Computed values

Crystal & Symmetry & Functional & Magnetic moment per atom [μB per atom] \\
\hline
Hg$_{3}$Te$_{2}$I$_{2}$ & I2$_{1}$3, #199 & r2SCAN+D4 & 0.00 \\
ZrPbSr$_{2}$O$_{5}$ & Ima2, #46 & r2SCAN meta-GGA & 0.00 \\